Calculated properties

We ran full matrix elements in PBEsol, on HSE06's bands on thortveitite (scandium pyrosilicate) (space group C2/m, No. 12) (carriers: holes) and found that its hole mobility from full matrix elements is 3 cm²/(V s).
When wurtzite carborundum is calculated with full matrix elements in PBEsol, on HSE06's bands, the hole mobility from full matrix elements is 140 cm²/(V s).
When WS2 (space group P63/mmc) (carriers: holes) is calculated with full matrix elements in PBEsol, on HSE06's bands, the hole mobility from full matrix elements is 1200 cm²/(V s).
When zirconium(II) iodide (ZrI2) (space group P63/mmc, No. 194) (carriers: holes) is calculated with full matrix elements in PBEsol, on HSE06's bands, the hole mobility from full matrix elements is 3200 cm²/(V s).
When tungsten(IV) selenide (WSe2) (space group P63/mmc, No. 194) is calculated with full matrix elements in PBEsol, on HSE06's bands, the hole mobility from full matrix elements is 660 cm²/(V s).
When beta-Mg3As2 (space group P-3m1) (carriers: holes) is calculated with full matrix elements in PBEsol, on HSE06's bands, the hole mobility from full matrix elements is 120 cm²/(V s).
When ordered In0.5Al0.5Te (space group P63mc, No. 186) (carriers: holes) is calculated with full matrix elements in PBEsol, on HSE06's bands, the hole mobility from full matrix elements is 190 cm²/(V s).
We ran full matrix elements in PBEsol, on HSE06's bands on aluminium orthovanadate (AlVO4) (space group Imma, No. 74) (carriers: holes) and found that its hole mobility from full matrix elements is 21 cm²/(V s).
When ordered In0.25Al0.75Sb (space group P3m1, No. 156) (carriers: holes) is calculated with full matrix elements in PBEsol, on HSE06's bands, the hole mobility from full matrix elements is 610 cm²/(V s).
We ran full matrix elements in PBEsol, on HSE06's bands on ordered W0.5Mo0.5Te2 (space group P-6m2, No. 187) (carriers: holes) and found that its hole mobility from full matrix elements is 780 cm²/(V s).
When AlGaAu2O4 (space group P-3m1, No. 164) (carriers: holes) is calculated with full matrix elements in PBEsol, on HSE06's bands, the hole mobility from full matrix elements is 120 cm²/(V s).
When RuSi2 (space group Cmce, No. 64) is calculated with full matrix elements in PBEsol, on HSE06's bands, the hole mobility from full matrix elements is 1500 cm²/(V s).